First-principles data

Pt1 Sb2 Ti6 [P-62m] | r²SCAN | titanium 3d occupation number per atom: 3.0 | normalized first moment of the occupied Ti 3d projected density of states about EF: -1.53 eV | platinum 5d occupation number per atom: 8.7 | normalized first moment of the occupied Pt 5d projected density of states about EF: -4.55 eV | antimony 5s occupation number per atom: 1.5 | normalized first moment of the occupied Sb 5s projected density of states about EF: -10.49 eV